Simulation summary

crystal; space group; theory; remark; result
Sc3Ti6C8; P-31m; r²SCAN; the magnetic order is undecided; magnetic moment 0.05 μB/atom
GdIn17Se9S9; P3m1, no. 156; r²SCAN+rVV10; -; enthalpy of formation -0.59 eV/atom